vdW-DF run on CoPdSn2 (P-3m1) finished: c13 = 66.78 GPa, c33 = 144.2 GPa, c44 = 58.63 GPa, νH = 0.342, longitudinal wave speed cL in a polycrystal = 4.012 km s⁻¹, aggregate shear-wave velocity VS = 1.967 km s⁻¹
LDA run on La2Te2HF (P-6m2) finished: c13 = 45.20 GPa, c33 = 122.1 GPa, c44 = 52.64 GPa, νH = 0.247, longitudinal wave speed cL in a polycrystal = 4.491 km s⁻¹, aggregate shear-wave velocity VS = 2.604 km s⁻¹
r2SCAN run on AgCo4Ni3 (P3m1) finished: c13 = 104.6 GPa, c33 = 329.3 GPa, c44 = 52.38 GPa, largest local magnetic moment (spin contribution) = 1.950 μ_B, νH = 0.327, longitudinal wave speed cL in a polycrystal = 5.542 km s⁻¹
PBEsol run on RbNaRhF6 (P312) finished: c13 = 15.68 GPa, c33 = 27.24 GPa, c44 = 11.65 GPa, largest local magnetic moment (spin contribution) = 0.597 μ_B, νH = 0.323, longitudinal wave speed cL in a polycrystal = 3.230 km s⁻¹